r²SCAN+rVV10 run on Bi3Ca7O2 (space group #65) finished: bulk layer spacing d = 13.16 Å, d_min (interlayer, atom to atom) = 3.62 Å
HSE06 hybrid DFT run on Si, substitutional gold impurity paired with iron in an interstitial position finished: total magnetic moment in charge state +1 = 2 μ_B
r²SCAN+rVV10 run on BSe2Ta2 (space group #166) finished: calculated E_gap with SO coupling = 0.00 eV
r2SCAN meta-GGA run on TaGe2 (space group P6222), dilute W solute (remark: it replaces Ta; with a chemical potential of -0.67 eV for the replaced atom) finished: enthalpy of dissolution of the solute from its elemental form = 0.55 eV
HSE06 hybrid DFT run on N2OSi2 (space group #36), substitutional boron impurity at the silicon site paired with nitrogen on the oxygen site finished: (2+/+) charge transition level above the VBM = 0.43 eV, (2+/+) charge transition level below the CBM = 6.18 eV, (+/0) charge transition level above the VBM = 0.87 eV, (+/0) charge transition level below the CBM = 5.73 eV, (0/-) charge transition level above the VBM = 1.86 eV, (0/-) charge transition level below the CBM = 4.75 eV
r2SCAN meta-GGA run on (10-12)-oriented CSc4 surface (space group #164), Sc termination above C and Sc finished: work function φ = 3.39 eV
r²SCAN+rVV10 run on CuGa3As2Te2 (space group P-4m2), (114) surface, ending in CuGa3As2Te2 over CuGa3As2Te2, from the bulk band edges finished: electron affinity χ = 4.26 eV
r²SCAN+rVV10 with HSE06 band edges run on In3AlAs4 (space group P-43m), As vacancy, in the growth that favours it most (remark: further charges may be stable) finished: energy of defect formation with the Fermi level at the gap centre = 2.08 eV